DFT results

## hexagonal AgCuGa2O4 (space group #187), -1.2% (0001) biaxial strain
r²SCAN results
energy relative to the unstrained cell: 3.370 meV/atom
mean in-plane stress, positive in tension: -4.030 GPa

## monoclinic Au2CdSiSeTe3 (space group #8), lattice fixed to that of Ag2CdSiSeTe3
r2SCAN0+SOC results
calculated band gap: 0.96 eV

## tetragonal ScPd5S (space group #123)
vdW-DF3-opt2 results
remark: doubtful: the average over energy may be far from the value at the Fermi level itself, and can even change the other way
density of states within about 0.2 eV of the Fermi level: 0.484 states/eV per atom

## Sn4AsSbBr2 (space group P2/m)
r2SCAN+rVV10+SOC results
volume: 29.7 Å³/atom